DFT results

compound & symmetry & case & functional & remark & result \\
\hline
α-quartz SiO2 & P3221 & N on O's site next to Zr on Si's site, in its lowest form at each charge & HSE06 & depends on the cell's size; energies and stresses disagree on it; not checked against measurements & relaxation volume (charge +2, Fermi level at the valence band top) -3.8 Å³; relaxation volume (charge +2, Fermi level at the conduction band bottom) 29.8 Å³ \\
amorphous multicomponent oxide with In, Ga and Zn cations in a mole ratio of 5:1:3 & - & In atom (bonded to 5 O; 3.96 Å from the defect) at interstitial H (charge -1; as H on metal; nearest metals In at 1.8 Å, In at 1.9 Å, Zn at 2.7 Å, Zn at 3.4 Å and In at 3.4 Å) & HSE06 on r²SCAN geometries & such values missed their lab check, which had only other elements; a learned potential made the glass; usually not the lowest form at this charge; includes a lasting rearrangement of the glass & quadrupole coupling C_Q of ¹¹⁵In 306 MHz \\
missing O atom near the interface of amorphous La2O3 with amorphous HfO2 & - & distance to interface 2 = 2.2 Å, in a-HfO2, Hf coordination number 4 & HSE06 & one site in one model; a metastable level; the glass itself may hold the carrier; the defect moves or rebonds away from this site; not converged with the cell's size; a lower structure may be missing; this method missed its lab check & transition level above valence band of amorphous La2O3 (+2/+1) 3.95 eV; transition level below conduction band of amorphous La2O3 (+2/+1) 0.77 eV; transition level above valence band of amorphous HfO2 (+2/+1) 4.70 eV; transition level below conduction band of amorphous HfO2 (+2/+1) 0.86 eV \\
amorphous InGaO_x (In/Ga = 2/1) & - & In atom (bonded to 7 O at 2.06 to 2.52 Å), no defects, quench #7 & LAK on r²SCAN geometries & such values missed their lab check, which had only other elements; a learned potential made the glass & quadrupole coupling C_Q of ¹¹⁵In -165 MHz \\
HfO2(-111) (monoclinic, hydroxylated, 2.3 terminal OH nm⁻² + 2.3 bridging OH nm⁻²) & - & surface Hf atom (bonded to 6 O, and to O of the adsorbate; 1.6 Å below the adsorbate-free surface's top heavy atom) beside intact adsorbed RuCpEt(CO)2, at a coverage of 0.76/nm² & r²SCAN+rVV10 & - & shortest bond length Hf-O 2.03 Å; longest bond length Hf-O 2.23 Å; bond length Hf-O (to the adsorbate) 2.43 Å \\
diamond(100)-(2×1), with one H on each dimer atom, after adsorbing 1.0 O per nm² & - & removal of one surface atom as CO(g), cell area 1.01 nm² & RPBE//r²SCAN+rVV10 & not checked against measurements; a rebuilt layer, which a real surface needn't reach; an upper bound & removal energy (at the easiest site found, with any ligands taken from the surface) 3.36 eV \\
bare Pt(111) & - & ordered monolayer of the phosphonic acid C11H25O4P (R-PO(OH)2 → RPO3H* + ½ H2, R = 11-hydroxyundecyl), 3.75 molecules per nm², 1 per cell & optB88-vdW on rev-vdW-DF2 geometries & not checked against measurements & reaction energy per molecule (from the uncoated surface and the gas, negative if favourable) -2.26 eV \\
tetragonal (P42/nmc) ZrO2 with Ge on 3.12% of the cation sites and Sn on 3.12% of the cation sites & - & stress-free, one quasi-random Zr30GeSnO64 cell & r²SCAN+rVV10 & - & volume per cation site 33.58 Å³ \\
interstitial O near the interface of Al2O3 on cation-terminated In0.5Ga0.5As(001) & - & 0.7 Å into the In0.5Ga0.5As from interface 2, the lower cation-terminated (001) face of In0.5Ga0.5As against Al2O3, bonded to 1 As + 1 In at charge +2, bonded to 1 Al + 1 Ga + 1 In at charge -2 & r²SCAN & one site in one model; includes a wider rearrangement of the stack; the defect moves or rebonds away from this site; not converged with the cell's size; a charge may be bound only by the small cell; its depth differs with its charge; the same calculation in HSE06 missed its lab check & effective correlation energy U (charge -1) -0.71 eV \\
Mo(110) with its terrace covered by 8.0 F per nm² & - & etch step *MoF5 + *F → MoF6(g) (the Mo is an adatom, and takes F from the terrace), cell area 1.12 nm² & transition-state theory on rev-vdW-DF2//r²SCAN+rVV10 & not checked against measurements; a higher saddle may lie on the way; a lower path may exist; the products lie above the transition state; the saddle may be that of another motion & log10 of the rate constant of crossing the barrier in s⁻¹ (25 °C) -7.6; log10 of the rate constant of crossing the barrier in s⁻¹ (250 °C) 0.8; log10 of the rate constant of crossing the barrier in s⁻¹ (600 °C) 5.3 \\
OH-terminated Si(111) (one OH per surface Si atom) & - & band of the antisymmetric deformation of CH3 bonded to Si (6 modes per cell) at the reacting site after the step O-H* + SiMe3(NMe2) → O-SiMe3* + HNMe2, simulation cell of 1.2 nm² & PBEsol & not checked against measurements; an idealized termination; the product may have lower forms; rough, from few k-points & infrared intensity (per cell, summed over both in-plane directions) 9.4 km/mol \\
reaction 13 Al(CH3CH(CH2)CH3)3(g) + 9 Cu(P(CH3)3)(acac)(g) → Cu9Al4(s) + 9 Al(CH3CH(CH2)CH3)2(acac)(g) + 21 CH3C(CH2)CH3(g) + 9 P(CH3)3(g) + 21/2 H2(g) & - & acac: acetylacetonate & ωB97M(2) with measured sublimation enthalpies and rev-vdW-DF2's formation energy of the solid & the same calculation in ωB97M-V missed its lab check & reaction enthalpy at 298 K -6.67 eV \\
hafnium zirconate (HfZrO4) & Pc & substitutional F impurity at the O site next to a substitutional Al impurity at the Zr site, polar orthorhombic phase, Hf and Zr in alternate (001) planes, charge +1, spin 1/2, on the O site with 2 Hf and 1 Zr at a mean 2.11 Å, about C1 symmetry, nucleus: Zr with 7 O at 2.08 to 2.26 Å, 3.6 Å from the atom with the most spin & DD-PBE0 on HSE06 geometries & a lower, rearranged state exists; the isotropic part lacks core polarization & axial ⁹¹Zr hyperfine coupling b (A∥ = a + 2b) -0.32 MHz \\
amorphous GeSe2 & - & one Kr atom, at one cell's bottleneck, centred 2.23 Å from the nearest atom of the undisturbed glass, closest contact Kr to Se 3.14 Å & r²SCAN+rVV10 & not checked against measurements; a learned potential made the glass; counted from a lower form of the glass & barrier to diffusion (highest point of the easiest path through the glass, relative to the lowest site) 1.31 eV \\
bare θ-TaN(0001), ending in Ta & - & ordered monolayer of the thiol C12H26S (R-SH → RS* + ½ H2, R = dodecyl), 3.84 × 10¹⁴ molecules/cm², 2 per cell & BEEF-vdW on rev-vdW-DF2 geometries & this kind of calculation missed its lab check; such changes were mostly too negative & change in work function on coating -1.80 eV \\
clean Co(0001) & - & surface Co atom (bonded to 2 H and 9 Co; 0.1 Å above the adsorbate-free surface's top heavy atom) beside reacted H2Se (split into Se (on Co) and 2 × H (on Co)), at a coverage of 1.19/nm² & r²SCAN ΔSCF on r²SCAN+rVV10 geometries & its lab check passed, but had no case like this; its calibration, in a metal, may not carry over; other products may be lower; about the mean of a spin-split line & core-level Co 2p3/2 binding energy (from the Fermi level, calibrated to one measured line) 778.38 eV \\